a-HfO2 on monolayer WS2, O atom (bonded to 2 Hf at 1.91 to 1.97 Å with an angle of 122°; 2.3 Å from the defect's centre; 1.2 Å into the amorphous HfO2 from the interface) at an O vacancy (charge +2; 3.2 Å into the amorphous HfO2 from the interface) in a stack | r²SCAN ΔSCF on HSE06+D3(BJ) geometries (remark: atoms' shifts narrowly missed their lab check; one small model of the interface) | O 1s chemical shift relative to the same atom in the absence of the defect: 0.98 eV
vacancy of B beside O on N's site in free-standing monolayer h-BN | r²SCAN+rVV10 (remark: an unsure charge correction; such values missed their lab check) | (1-/2-) defect level above the top of the valence band: 5.79 eV | vacuum-referenced (-1/-2) charge transition level: -0.26 eV
gaseous YH(OiPr)2⁻, doublet, anion of: hydridodiisopropoxoyttrium | ωB97X-D3(BJ) | zero-point energy: 5.421 eV
S-doped 3C-SiC (F-43m) with 6.25% of the Si sites substituted (3.0×10²¹ cm⁻³), neutral dopant in a 3m configuration, repeated periodically, cell clamped at the dopant-free r2SCAN lattice, SO coupling ignored | TASK on r²SCAN geometries (remark: not checked against measurements; another form is close in energy, and other methods may prefer it) | calculated mean in-gap impurity-band position ⟨EIB⟩ − E_VBM: 1.39 eV | calculated low-energy edge of the impurity band in the forbidden gap, measured from the VB top: 0.95 eV | calculated top of the impurity band in the band gap, measured from the valence band maximum: 1.57 eV | in-gap impurity band filling: 100 % | S site-projected character of the impurity band (IB) within the bandgap: 25 % | percentage of the dopant-induced band in the gap residing on the atoms next to sulfur: 38 %
reaction OH* → H* + O* on Si-terminated IrSi(011) (axes b < a < c) precovered with 15.3 Si per nm², cell cross-section 1.57 nm^2 | RPBE//rev-vdW-DF2 (remark: the surface itself rearranges; the barrier may be too high, as the path starts above the reactants' lowest state; the layer is metastable) | reverse reaction barrier with respect to separately adsorbed products: 1.87 eV
Si vacancy near the interface of a HfO2/SiO2 stack on Si(001), 7.2 Å inside the Si from Si/SiO2 interface 1 (top (001) face of Si), site with 4 bonds to Si | DFT (r2SCAN) (remark: one site in one model; one charge is only metastable; a nearby site is lower; a lower state of another sort isn't counted; the same calculation in HSE06 missed its lab check) | trap energy ET − EV for the +2/+1 transition, referenced to the Si valence band: -0.30 eV
bare Cu(100) slab, C atom (bonded to H, O and 2 C) of intact adsorbed iPrOH, adsorbate coverage of 0.99 per nm² | r²SCAN+rVV10 | bond distance R(C–H): 1.10 Å | bond distance R(C–O): 1.47 Å | d(C–C): 1.51 Å | z − z(top heavy atom of the adsorbate-free surface): 2.9 Å
α-SnO, In_Sn-N_O complex, charge 0, Cs symmetry, atom: the defect's N, with 3 Sn and 1 In as neighbours | DFT (r2SCAN) | on-site force constant along the stiffest axis (all other atoms fixed): 15.1 eV/Å² | middle eigenvalue of the on-site force-constant matrix with all other atoms held fixed: 14.4 eV/Å² | lowest eigenvalue of the single-atom Hessian (all other atoms frozen): 9.70 eV/Å²